Simulation summary

Calculations on the recoil ejection of W from the surface of pristine W(100) (outermost W atom (9 W–W bonds to the surface) given a recoil energy of 8.911 eV along the outward normal, 0.80 nm² cell, 0 K, single trajectory) with r²SCAN molecular dynamics yield a W kinetic energy perpendicular to the surface at 192.06 fs of 0.99 eV and a W kinetic energy perpendicular to the surface at 246.06 fs of 0.68 eV.